DFT results

## Cl₆NaNbTl in No. 163
r2SCAN+rVV10 results
Nb–Cl nearest-neighbor distance: 2.43 Å
Na–Cl nearest-neighbor distance: 2.76 Å
Tl–Cl nearest-neighbor distance: 3.13 Å